According to optB88-vdW//rev-vdW-DF2, the reaction ZrHBr3* → ZrBr3* + H* on Al-terminated D023-ZrAl3(110) (remark: the same calculation in rev-vdW-DF2 missed its lab check) has an ETS − EIS, with the adsorbed reactant as initial state of 0.68 eV.
According to r2SCAN+rVV10//rev-vdW-DF2, the reaction CH2CCH* → CHCCH* + H* on Ir(100) (remark: the same calculation in rev-vdW-DF2 missed its lab check) has an ETS − EIS, with the adsorbed reactant as initial state of 1.21 eV.
According to r2SCAN+rVV10//rev-vdW-DF2, the reaction CH2N* → HCN* + H* on Al/Cu-terminated θ-CuAl2(101) (remark: the same calculation in rev-vdW-DF2 missed its lab check) has an ETS − EIS, with the adsorbed reactant as initial state of 1.20 eV.
At the r2SCAN+rVV10//rev-vdW-DF2 level, the reaction Ni(Me-amd)2* → Ni(CH3NC(CH3)NCH2)(Me-amd)* + H* on Ni/Si-terminated NiSi(111) precovered with 2.6 H per nm² (1.54 nm² cell, Me-amd: N,N'-dimethylacetamidinate) (remark: the same calculation in rev-vdW-DF2 missed its lab check on clean surfaces' barriers) shows an ETS − EIS, with the adsorbed reactant as initial state of 0.98 eV, a TS energy vs. gas-phase reactant of -3.97 eV and a transition-state destabilisation relative to the clean surface, both energies referenced to the gas (positive = less stable) of -0.11 eV.
At the optB88-vdW//rev-vdW-DF2 level, the surface reaction CH3NCH_ads → CH3NC_ads + H_ads on RuAl(110), Al/Ru termination (remark: the same calculation in rev-vdW-DF2 missed its lab check) shows an ETS − EIS, with the adsorbed reactant as initial state of 0.76 eV.
At the r2SCAN+rVV10//rev-vdW-DF2 level, the reaction MoO2I2* → MoO2I* + I* on Mo(321) precovered with 5.4 Al per nm² (1.11 nm² cell) (remark: the same calculation in rev-vdW-DF2 missed its lab check on clean surfaces' barriers; it may split as it lands) shows an ETS − EIS, with the adsorbed reactant as initial state of 0.25 eV.
At the rev-vdW-DF2 level, the reaction Rh(C2H4)2(acac)* → Rh(CH3C(O)CHC(CH2)O)(C2H4)2* + H* on Rh(211) precovered with 5.6 CH3 per nm² (1.78 nm² cell, acac: acetylacetonate) (remark: this method missed its lab check on clean surfaces' barriers) shows an ETS − EIS, with the adsorbed reactant as initial state of 0.65 eV and a TS energy vs. gas-phase reactant of -0.30 eV.
At the rev-vdW-DF2 level, CH3CCH* → CH2CCH* + H* on the Mo/Si-terminated (110) surface of tetragonal MoSi2 (remark: this method missed its lab check) shows an ETS − EIS, with the adsorbed reactant as initial state of 0.93 eV and a TS energy vs. gas-phase reactant of -2.03 eV.